Computed values

At the r2SCAN level, the cobalt nickel bismuth sulfide CoNi2Bi2S2 (C2/m) shows a Fermi-level density of states of 0.29 per eV per atom.